When TaRuOsAl [F-43m] is calculated with r2SCAN meta-GGA, the states at the Fermi level per eV per atom of its element (Ta 5d) is 0.038, the states at the Fermi level per eV per atom of its element (Ru 4d) is 0.014, the states at the Fermi level per eV per atom of its element (Os 5d) is 0.012 and the states at the Fermi level per eV per atom of its element (Al 3p) is 0.001.